We ran PBEsol + Boltzmann transport with a constant relaxation time on rhombohedral Ni3Pb2S2 (nickel lead sulfide) [R-3m] (r2SCAN structure) (remark: the same calculation in r2SCAN missed its lab check on Hall coefficients for a constant mean free path) and found that its ordinary Hall effect (OHE) coefficient in a weak a-axis magnetic field at 295 K (negative for electrons) is -22.1 ×10⁻¹⁰ m³/C, its low-field ordinary Hall coefficient R_H at 295 K for B ∥ c is -22.1 ×10⁻¹⁰ m³/C and its ordinary Hall coefficient R_0 in the weak-field limit at 295 K, averaged over directions (negative for electron-like carriers) is -22.1 ×10⁻¹⁰ m³/C.
When CdI2-type RhTe2 (r2SCAN structure) is calculated with LAK + Boltzmann transport with a constant mean free path (remark: the same calculation in r2SCAN missed its lab check; without dispersion, so weakly bound layers or chains may lie too far apart), the ordinary Hall effect (OHE) coefficient in a weak a-axis magnetic field at 295 K (negative for electrons) is 1.23 ×10⁻¹⁰ m³/C, the low-field ordinary Hall coefficient R_H at 295 K for B ∥ c is 3.99 ×10⁻¹⁰ m³/C and the ordinary Hall coefficient R_0 in the weak-field limit at 295 K, averaged over directions (negative for electron-like carriers) is 2.15 ×10⁻¹⁰ m³/C.
When Ta3B2 [P4/mbm] (r2SCAN structure) is calculated with HSE06 + Boltzmann transport with a constant mean free path (remark: the same calculation in r2SCAN missed its lab check), the ordinary Hall effect (OHE) coefficient in a weak a-axis magnetic field at 295 K (negative for electrons) is 2.77 ×10⁻¹⁰ m³/C, the low-field ordinary Hall coefficient R_H at 295 K for B ∥ c is 3.29 ×10⁻¹⁰ m³/C and the ordinary Hall coefficient R_0 in the weak-field limit at 295 K, averaged over directions (negative for electron-like carriers) is 2.94 ×10⁻¹⁰ m³/C.
We ran r2SCAN + Boltzmann transport with a constant mean free path on hexagonal B3ClLa2 [P-6m2] (r2SCAN structure) (remark: this method missed its lab check; the mean Hall coefficient's sign depends on the scattering that is assumed; the bands' parts of the mean Hall coefficient nearly cancel, so unequal scattering could change even its sign) and found that its ordinary Hall effect (OHE) coefficient in a weak a-axis magnetic field at 295 K (negative for electrons) is -2.40 ×10⁻¹⁰ m³/C, its low-field ordinary Hall coefficient R_H at 295 K for B ∥ c is -5.97 ×10⁻¹⁰ m³/C and its ordinary Hall coefficient R_0 in the weak-field limit at 295 K, averaged over directions (negative for electron-like carriers) is -3.59 ×10⁻¹⁰ m³/C.